r2SCAN+rVV10 run on Al(NMe2)3 adsorbed on Ru(0001), with a full layer of H in fcc hollows, adsorbed as the whole molecule, 0.99 per square nanometre (remark: a bond of the surface opens) finished: shortest bond from adsorbate Al to surface Ru = 2.63 Å, shortest bond from adsorbate N to surface Ru = 2.44 Å, largest change in Al-N bond length on adsorption = 0.120 Å, largest change in C-N bond length on adsorption = 0.022 Å, largest change in C-H bond length on adsorption = -0.017 Å
rev-vdW-DF2 run on AlH(CH₃)₂ adsorbate on Al-terminated RuAl(100) bearing 22.3 Ru atoms nm⁻², supercell area of 1.07 nm² (remark: a bond is so stretched that an adsorbate may be little more than its pieces; the program warned about an electronic state; an adsorbed state may be short-lived; it may split as it lands; the layer is metastable) finished: shortest bond from adsorbate Al to surface Ru = 2.46 Å, shortest bond from adsorbate C to surface Ru = 2.21 Å, shortest bond from adsorbate H to surface Ru = 1.66 Å, Al-C bond length within the adsorbate = 2.25 Å